First-principles data

Within DFT-HSE06, substitutional F on the O site in rutile TiO2 (charge 0, spin 1/2, about Cs symmetry, nucleus: Ti with 6 O at 1.91 to 2.03 Å, 3.54 Å from the atom with the most spin) (remark: hardly checked against measurements for such a metal; much of the isotropic part may be the PAW potential's error; the orbital term is left out, and may be large) is found to have an A_iso(⁴⁷Ti) of -3.27 MHz.